Computed values

a-Ga14Ge29Te17Se40 (at.%) / r²SCAN+rVV10 (remark: a learned potential made the glass) / dens.: 4.89 g/cm^3
a-(SiO2)0.639(Y2O3)0.306(La2O3)0.054 / a learned potential / ρ_mass: 4.075 g/cm^3 / number density n: 72.863 atoms/nm³ / average cation CN: 5.493
amorphous La50Hf40Bi10 oxide / r²SCAN+rVV10 (remark: a learned potential made the glass) / dens.: 7.66 g/cm^3
amorphous Ti61Sc39 oxide / r²SCAN+rVV10 (remark: a learned potential made the glass) / mass density ρm: 3.953 g/cm^3 / Young's modulus: 133.064 GPa / mean coordination of the cations: 5.921 / mean bond distance: 2.018 Å / formation energy relative to the pure elements: -3.502 eV atom⁻¹
amorphous Mg70Zn30 / DFT (r2SCAN) (remark: a learned potential made the glass; some cells are partly ordered) / dens.: 3.06 g/cm^3
a-In2O3–SnO2 (66.7 mol% In2O3, 33.3 mol% SnO2) / r²SCAN+rVV10 (remark: a learned potential made the glass) / dens.: 6.80 g/cm^3
amorphous Si95La5 oxide / r²SCAN+rVV10 (remark: a learned potential made the glass; the cells have voids) / dens.: 2.38 g/cm^3
amorphous As45Ge15Se40 / r²SCAN+rVV10 (remark: a learned potential made the glass) / mass density ρm: 4.464 g/cm^3 / Young's modulus: 21.493 GPa / average coordination number Z: 2.757 / mean bond distance: 2.440 Å / formation energy relative to the pure elements: -0.041 eV atom⁻¹
a-(SiO2)0.667(B2O3)0.19(MgO)0.143 / r²SCAN+rVV10 (remark: a learned potential made the glass) / mass density ρm: 2.282 g/cm^3 / Young's modulus: 52.208 GPa / mean coordination of the cations: 3.764 / mean bond distance: 1.613 Å / formation energy relative to the pure elements: -2.808 eV atom⁻¹
a-Ge38Te22Se40 (at.%) / r²SCAN+rVV10 (remark: a learned potential made the glass) / dens.: 4.70 g/cm^3
a-In12Ge11Sb18Te59 (at.%) / r²SCAN+rVV10 (remark: a learned potential made the glass) / mass density ρm: 5.760 g/cm^3 / Young's modulus: 24.440 GPa / average coordination number Z: 2.957 / mean bond distance: 2.848 Å / formation energy relative to the pure elements: -0.078 eV atom⁻¹
a-(SiO2)0.81(Li2O)0.125(Y2O3)0.065 / r²SCAN+rVV10 (remark: a learned potential made the glass) / dens.: 2.71 g/cm^3